With r2SCAN, we obtain for the (11-20) surface of Ga2CO (P3m1) (5.0 Å film) a valence band maximum below the vacuum level of 5.1 eV. Calculations on the (110) RhCo₄ surface (I4/m, No. 87) (film thickness 4.0 Å) with RPBE yield a work function of 3.7 eV. With LDA, we obtain for a P-for-Se substitution (P_Se) (site 4 of 4) in Hf₂ZrSe₄Te₂ (P3m1, No. 156) (1 out of 16) (remark: doubtful: it includes the strain energy of another functional's geometry) an energy of substitution of 1.6 eV. Calculations on a C-for-N substitution (C_N) (site 2 of 3) in AlB₆N₇ (R3, No. 146) (1 out of 28) with vdW-DF-cx (remark: doubtful: it includes the strain energy of another functional's geometry) yield an energy of substitution of 5.0 eV. Calculations on a neutral Pt vacancy in PtPdNi2 (Pmmm) (32-atom cell) with PBE yield an average outward displacement of the defect's nearest neighbors of -0.062 Å and a greatest distance moved by any host atom of 0.066 Å. Calculations on Rb₂Au₂I₅Cl (Cm, No. 8) with HSE06@PBE yield a computed Eg of 1.0 eV. Calculations on ordered GeS₀.₅Se₀.₅ (Pmc2₁, No. 26) with rev-vdW-DF2 yield a cell length a of 3.787 Å, a length of lattice vector b of 4.352 Å, a cell length c of 10.78 Å, a crystal density of 4.794 g/cm3, a mean NN distance of 2.487 Å and a mean interlayer d-spacing of 5.388 Å. With PBE+U, we obtain for a neutral F vacancy (next to 1 Mn and 2 Ni) in MnNiF4 (Cmmm) (24-atom cell) a M_tot per cell of 13 μB and a maximum atom-resolved spin moment of 4.733 μB. Calculations on Pt₆NiPdSi₈ (Cm, No. 8) with RPBE yield a computed Eg of 0.0 eV. With PBEsol, we obtain for a (0001) film of Zn (about 7 Å thick) a work function of 4.5 eV. Calculations on MgSiO₃ (C2/m, No. 12) with PBE+D3(BJ) (remark: doubtful: it includes the strain energy of another functional's geometry) yield a formation enthalpy of -2.9 eV per atom. As measured, MgSiO3 (enstatite (orthorhombic), Pbca) has a formation enthalpy of -1546.8 kJ/mol, or -3.2063 eV/atom (298.15 K). With PBEsol, we obtain for the (11-20) surface of Si2CGe (P3m1) (5.2 Å film) a mean NN distance of 1.991 Å, an extent of the slab's atomic coordinates along the surface normal of 4.410 Å and a shortest interatomic distance d_min of 1.792 Å.